Calculated properties

Crystal  Space group  Theory  HSE06 bulk modulus [GPa]  G_HSE06 [GPa]  E (HSE06) [GPa]
KNi2AlO6 (potassium nickel aluminum oxide)  R-3  DFT-HSE06  77  42  106